LuZnAsO (space group R-3m) by DFT (r2SCAN) => E_f -2.0 eV/atom
TaNiP (space group P63/mmc) by DFT-PBEsol => E_f -0.7 eV/atom
CoGa2 (space group P4/mmm) by DFT-PBEsol => E_f -0.3 eV/atom
Mg3HgS4 (space group Cmmm) by DFT-PBEsol => E_f -1.1 eV/atom
K2RbLaI6 (space group R3) by optPBE-vdW (remark: doubtful: it includes the strain energy of another functional's geometry) => E_f -1.8 eV/atom
W2P3 (space group P-6m2) by hybrid DFT (HSE06) (remark: doubtful: it includes the strain energy of another functional's geometry) => E_f -0.4 eV/atom
CdZn2Se2Te (space group P3m1) by MS2 => E_f -0.5 eV/atom
GaAlO3 (space group R3c) by DFT (r2SCAN) => E_f -2.7 eV/atom